Calculated properties

Crystal & Symmetry & Case & Method & Remark & a$_{iso}$(⁷³Ge) [MHz] & ⁷³Ge anisotropic hf coupling A$_{aniso}$ (A∥ = A$_{iso}$ + 2A_aniso) [MHz] \\
\hline
α-germanium & - & v$_\text{Ge}$ defect, at the measured lattice, charge -2, spin 1, about C3v symmetry, nucleus: Ge with 3 Ge at 2.49 to 2.51 Å, with the most spin, mean of 3 alike & PBEsol on HSE06 geometries & the ground state is unsure; probably depends on the cell's size; sensitive to the k-mesh; the isotropic part lacks core polarization & -65.2 & -2.96 \\
α-quartz GeO2 & P3121 & vacancy of O next to a vacancy of O, charge -1, spin 1/2, about C2 symmetry, nucleus: Ge with 3 O at 1.80 to 1.82 Å, 2.74 Å from the atom with the most spin, mean of 2 alike & hybrid DFT (HSE06) & the isotropic part lacks core polarization & -423 & -6.32 \\
zinc-blende SiGe & F-43m & interstitial C, an ordered alloy, charge -1, spin 1/2, about Cs symmetry, nucleus: Ge with 1 C at 1.88 Å and 2 Si at 2.32 Å, with the most spin & PBEsol on HSE06 geometries & the isotropic part lacks core polarization & -29.8 & -16.0 \\
quartz (silicon(IV) oxide) & P3$_{2}$21 & Ge$_\text{Si}$-C$_\text{Si}$, charge -1, spin 1/2, about C1 symmetry, nucleus: Ge with 4 O at 1.80 to 2.00 Å, part of the defect and with the most spin & r2SCAN on HSE06 geometries & this charge is never the stable one; the isotropic part lacks core polarization & -863 & -11.8 \\
alpha-aluminium oxide & R$\bar{3}$c & v$_\text{O}$-Ge$_\text{Al}$, charge 0, spin 1/2, about C1 symmetry, nucleus: Ge with 3 O at 1.95 to 2.20 Å, part of the defect and with the most spin & hybrid DFT (HSE06) & the isotropic part lacks core polarization & -832 & -5.28 \\
β-Si3N4 & P63/m & Ge on Si's site next to a vacancy of Si, charge -1, spin 1/2, about C1 symmetry, nucleus: Ge with 4 N at 1.80 to 1.87 Å, part of the defect, 3.73 Å from the atom with the most spin & PBEsol on HSE06 geometries & the isotropic part lacks core polarization & 0.01 & -0.04 \\